First-principles data

isolated slab with 5 metal-atom layers built from bulk ferroelectric Pca21 Hf0.5Zr0.5O2 in the (111) orientation, 1 HF adsorbed for every 45 Å² of each face, alternately stacked Hf and Zr planes, polar direction parallel to c; r²SCAN+rVV10 (remark: not checked against measurements; includes the effect of the field from its faces' net charge); excess stress per surface in the direction of the 7.14 Å cell edge (positive values tensile): 1.11 N/m; excess stress per surface transverse to the 7.14 Å cell edge (positive values tensile): 1.24 N/m; absolute excess shear stress per surface along the 7.14 Å lattice vector: 0.30 N/m